We ran PBEsol on r2SCAN geometries on an K atom dissolved interstitially in amorphous MgAl2O4 (charge +1, Fermi level at mid-gap, mean over cells' lowest sites) (remark: not checked against measurements; a learned potential made the glass) and found that its heat of solution relative to bulk K is -1.10 eV and its incorporation energy relative to an isolated K atom is -2.03 eV. When Sr on Ga's site in ZnInGaO4 [R3m] is calculated with r2SCAN with HSE06 band edges + a polaron self-interaction correction (remark: the host's gap may be too narrow; this method missed its lab check), the transition level ε(0/−) measured from the VBM is 1.03 eV and the transition level ε(0/−) measured down from the CBM is 2.00 eV. When the coincidence interface of Al-terminated θ-CuAl2(001) with TiN(001) (matched at 1:4 surface cells, rotated by 0°, TiN strained by 0.3% and 0.3%) is calculated with r2SCAN (remark: not checked against measurements; an idealized interface), the Wcl inside CuAl2 (interfacial CuAl2 layer stays attached) is 2.53 J/m². When SiCl4 adsorbed on the fluorinated α-Al2O3(0001) surface with a bridging F density of 15.3 nm⁻² (coverage 0.73 per nm², intact) is calculated with r2SCAN+rVV10 (remark: not checked against measurements), the E_ads (negative for stable adsorption) is -0.33 eV. When the Mo–vacancy complex (Mo_Al–Va_Al) in Al [Fm-3m, cubic] (in the lowest form on its migration path) is calculated with r2SCAN (remark: the same calculation in PBEsol missed its lab check), the P_min, lowest principal value of the elastic dipole tensor Pij (P > 0 for expansion) is -5.5 eV, the P2, elastic dipole tensor eigenvalue with P1 ≤ P2 ≤ P3 (positive for expansion) is -3.5 eV and the largest eigenvalue of the defect force-dipole tensor (positive when the defect expands the lattice) is -3.5 eV. We ran PBEsol on Sn-doped t-HfO2 (P42/nmc, 25% Sn on cation sites) (stress-free, one quasi-random Hf24Sn8O64 cell) (remark: the same calculation in r2SCAN+rVV10 missed its lab check; the tetragonal cell is distorted, and is tetragonal only on average) and found that its mean static dielectric constant at fixed strain is 46.8, its smallest principal static relative permittivity, strain-clamped is 17.1, its intermediate principal static κ at fixed strain is 52.9 and its highest principal static relative permittivity at constant strain is 70.4. When an O atom (bonded to 1 In and 3 Zn at 1.95 to 2.16 Å) in amorphous In-Ga-Zn-O (In:Ga:Zn = 1:1:2) (defect-free, quenched sample 6) is calculated with LAK on r2SCAN geometries (remark: such values missed their lab check; a learned potential made the glass), the ¹⁷O QCC (C_Q) is -2.28 MHz. We ran ωB97M-V//ωB97X-D3(BJ) on the gas-phase reaction Si(CH3)3(NHSi(CH3)3) + cyclo[OSiH2OSiH2OSiH2] → Si(CH3)3(NHSiH2OSiH2OSiH2OSi(CH3)3) (second reactant: a molecular model of a siloxane ring of three Si; surface modeled: silica) (remark: not checked against measurements) and found that its ΔrH(298 K) is -55.6 kJ/mol, its Gibbs free energy change for the reaction at 100 °C and 1 bar is 4.8 kJ/mol, its Gibbs free energy change for the reaction at 200 °C and 1 bar is 22.5 kJ/mol, its Gibbs free energy change for the reaction at 300 °C and 1 bar is 40.2 kJ/mol and its Gibbs free energy change for the reaction at 400 °C and 1 bar is 58.0 kJ/mol. We ran r2SCAN+rVV10 on a parallel bilayer of SnS2 on ZrS2 with its upper layer shifted 5/6 of the cell's long diagonal from AbC CaB stacking (sites lettered from the bottom, anions in capitals, strained to a common lattice, AbC AbC is at 1/3) (remark: not checked against measurements) and found that its energy difference ΔE from the AbC AbC configuration is 49.64 meV per unit cell, its distance from the top atomic plane of the lower layer to the bottom atomic plane of the upper layer is 3.406 Å and its dipole potential step (upper vacuum relative to lower vacuum) is 60.7 mV. We ran HSE06-D3//r2SCAN+rVV10 on GaF3/α-cristobalite SiO2(101), single-silanol density 4.9 nm⁻² (coverage 0.61 per nm², intact) (remark: the same calculation in r2SCAN+rVV10 missed its lab check) and found that its E_ads (negative for stable adsorption) is -1.65 eV. When C on N's site next to a vacancy of N in beta-Si3N4 [P63/m] (in its lowest form at each charge) is calculated with DD-r2SCAN (remark: not checked against measurements), the defect relaxation volume for q = 0 is 0.7 Å^3, the dE_f/dε for biaxial strain in the (001) plane, tension positive, q = 0 is 6 meV/%, the strain derivative of the defect formation energy for uniaxial stress along [100] (tensile strain positive), charge state 0, minimum over defect orientations is 0 meV/% and the highest slope of formation energy vs. tensile strain among defect orientations, uniaxial stress along [100], charge 0 is 5 meV/%. When an H atom (neighbours In at 1.86 Å (which has 5 O), In at 1.89 Å (5 O); nearest O at 2.33 and 2.45 Å) at an O vacancy holding one H (charge -1; as H on metal; the missing O was bonded to 3 In and 1 Ga; nearest metals In at 1.6 Å, In at 1.7 Å, In at 2.5 Å, In at 3.3 Å and In at 3.4 Å) in amorphous In-Ga-Zn-O (In:Ga:Zn = 4:1:1) is calculated with LAK on r2SCAN geometries (remark: such values missed their lab check, which had only other elements; a learned potential made the glass; it may ionize in a larger cell; metals trap two of the electrons, and in HSE06 such forms are almost never as stable as charge +1), the ²H QCC (C_Q) is 0.053 MHz and the electric-field-gradient (EFG) asymmetry η is 0.57.